Calculated properties

With DFT-r2SCAN, we obtain for InSc (space group P4/mmm) an average volume per atom of 22 Å³/atom.
With DFT-HSE06, we obtain for Zn₃HgSe₃Te (space group No. 156) a theoretical energy gap of 1.1 eV.
With DFT-PBEsol, we obtain for HgMgZn2SeTe3 (space group Pm) a polycrystalline shear wave velocity of 1.731 km/s and a Debye temperature from elastic constants of 187.6 K.
Calculations on GaInS₂Se (space group No. 8) (ε_biax = +2.25% in the (001) plane, all other strains zero) with DFT-PBEsol yield a frequency of the lowest Γ-point optical mode (negative values denote imaginary frequencies) of 30.64 cm⁻¹.
With DFT-HSE06, we obtain for Rh2CuSi2 (space group P4/mbm) a formation energy per atom of -0.8 eV/atom.
Calculations on Al₂CuAg (space group No. 160) with DFT-PBEsol yield an electronic DOS in a window of about ±0.2 eV centered on the Fermi energy of 0.370 states/eV per atom, a Voigt–Reuss–Hill shear modulus of 35.31 GPa, a VRH Young's modulus of 95.90 GPa, an elastic modulus C11 of 148.8 GPa, an elastic modulus C12 of 97.64 GPa and an elastic modulus C13 of 75.58 GPa.
Calculations on HgCd₃S₂Se₂ (space group No. 160) with DFT-r2SCAN yield an average volume per atom of 27 Å³/atom.
With DFT-PBEsol, we obtain for Al₃BP₃Sb (space group No. 25) an average volume per atom of 20 Å³/atom.